DFT results

In3P2As (space group P3m1) by r2SCAN+rVV10+SOC => calculated electronic band gap 0.57 eV
FePdCu2 (space group P4mm, #99), +1% axial strain in the [100] direction by WC => calculated electronic band gap 0.00 eV